Crystal  Space group  Case  Theory  Root-mean-square displacement of K along one axis at 298 K by PBEsol [Å]
KAgSe  P63/mmc  element: K  PBEsol, harmonic  0.148